Simulation summary

Within revTPSS, 2H-germanium carbide (started as wurtzite) (remark: doubtful: it includes the strain energy of another functional's geometry) is found to have a formation energy of 0.28 eV/atom. Within vdW-DF-C09, GeSiCSn (P3m1) (remark: doubtful: it includes the strain energy of another functional's geometry) is found to have a formation energy of 0.44 eV/atom. Within DFT-PBE, TiTaC₂ (P4/mmm) is found to have a formation energy of -0.83 eV/atom. TiMoCo₂ (Fm-3m) was studied in PET-OMat-S (machine-learned potential), where its formation energy equals -0.08 eV/atom. Within DFT (LDA), In₂AlN₂As (Imm2) is found to have a formation energy of -0.42 eV/atom. ScLuAl₂Se₆ (P2₁/c) was studied in SevenNet-0 (machine-learned potential), where its formation energy equals -1.17 eV/atom. Within DFT-PBE, ZrMoSe4 (P-6m2) (remark: doubtful: it includes the strain energy of another functional's geometry) is found to have a formation energy of -0.87 eV/atom. Within DFT-PBEsol, W₂MoN₃ (R32) (R32 order with 42% unlike pairs) is found to have a formation energy of -0.38 eV/atom. Within r2SCAN+D3(BJ), LiAgGeS3 (P21) (remark: doubtful: it includes the strain energy of another functional's geometry) is found to have a formation energy of -0.72 eV/atom. Within PET-OMAD-S (machine-learned potential), Au₃NbSe₄ (P-43m) is found to have a formation energy of -0.29 eV/atom. Ti₃W₃Al₂C₄ (P-3m1) was studied in rev-vdW-DF2, where its formation energy equals -0.56 eV/atom. ordered Sn₀.₃₇₅Ge₀.₆₂₅ (P-43m) was studied in DFT (LDA), where its formation energy equals 0.04 eV/atom. CrFeCu4Ge2 (R-3m) was studied in DFT-PBEsol, where its formation energy equals 0.20 eV/atom. Within revTPSS, ordered Na₀.₅Li₀.₅S (P6₃/mmc) is found to have a formation energy of -0.95 eV/atom. Within MACE-MPA-0 (machine-learned potential), LaAsAl₂O₆ (R32) is found to have a formation energy of -2.64 eV/atom. Within PBE+U, EuNdTbO4 (Pnma) is found to have a formation energy of -3.63 eV/atom.